Computed values

Calculations on Ga5MnSc6 (space group Immm, orthorhombic) with DFT-r2SCAN yield a spin wave stiffness of 526 meV Å² and an exchange stiffness of 2.2 pJ/m.

With DFT-r2SCAN, we obtain for MgBeSi2As4 (space group I-4) a hole polaron mass of 0.54 m_e.

With r2SCAN with HSE06 band edges, we obtain for a strontium self-interstitial in CN2OSr2 (space group R-3m, rhombohedral) (in the growth environment that most promotes this defect) (remark: further charges may be stable) a formation energy with Fermi level at valence band top (charge +1) of -0.53 eV.

Calculations on Ir4NiRu (space group Pmmm, orthorhombic) with r2SCAN + spin-orbit coupling yield an orbital moments (spins along c, Ni) of 0.011 μB and an orbital moments (spins along b, Ni) of 0.008 μB.

Calculations on mobile electrons in BaBi2CaMg (space group Cmc21, orthorhombic) with r2SCAN + spin-orbit coupling (remark: The undoped crystal's own electrons and holes change the coefficient by 10 μV/K or more up to 10¹⁸ per cm³ at 300 K, up to 10¹⁹ at 600 K and up to 10²⁰ at 900 K, and the second set's often at heavier doping and lower temperature too. Those values hang on the gap, and on giving electrons and holes the same relaxation time. r2SCAN usually makes a gap too narrow. HSE06 gives these bands a gap of 0.11 eV) yield a Seebeck coefficient at 600 K (doping 1e+18 per cm³) of -17 μV/K.

Calculations on CoMnSe4 (space group P2/m, monoclinic) with r2SCAN + spin-orbit coupling yield a magnetic anisotropy constant of 0.28 MJ/m³, a magnetic anisotropy energy of 0.20 meV per magnetic atom, a magnetic anisotropy field of 2.7 T, a magnetic hardness parameter of 2.26 and a bound on the energy product of 14 kJ/m³.

Calculations on AlFe4Ti5 (space group P4/mmm, tetragonal) with DFT-r2SCAN yield a magnon bandwidth of 623 meV.

With r2SCAN+U shifted to the HSE06 gap, we obtain for CoO7P2Ra (space group P-1, triclinic) an onset of direct absorption at 10 per μm of 7.44 eV.

With DFT-HSE06, we obtain for aluminum-site magnesium neighboring oxygen-site nitrogen in rhombohedral LAO (remark: shallow levels aren't counted) a highest stable charge of 4 e and a lowest stable charge of -2 e.

Calculations on molybdenum dioxide (MoO2) (space group P-421m, tetragonal) with DFT-r2SCAN yield a nearest neighbours (Mo–O) of 1.93 Å.

With HSE06 + spin-orbit coupling, we obtain for FeAs4 (space group C2/m) a undoped carriers of each sign (300 K) of 2.3e+13 per cm³.

Calculations on MnPd9Y2 (space group P4/mmm, tetragonal) with r2SCAN + spin-orbit coupling yield an orbital moments (spins along c, Y) of 0.002 μB, an orbital moments (spins along c, Mn) of 0.014 μB, an orbital moments (spins along [110], Y) of 0.002 μB and an orbital moments (spins along [110], Mn) of 0.013 μB.